Simulation summary

Ta3W5 (#47) by r2SCAN meta-GGA → density ρ 18.28 g/cm^3, mean NN distance 2.767 angstrom, unit cell dimension a 3.211 angstrom, lattice parameter b 4.529 angstrom, cell length c 9.134 angstrom, average of the 8 shortest interatomic distances from the W site 2.780 angstrom